DFT results

Crystal	Space group	Method	Cr 3d PDOS at E_F (states/eV/Cr atom)	Rh 4d PDOS at E_F (states/eV/Rh atom)	Pt 5d PDOS at E_F (states/eV/Pt atom)
CrRh9Pt2	P4/mmm	r²SCAN	0.76	1.22	0.96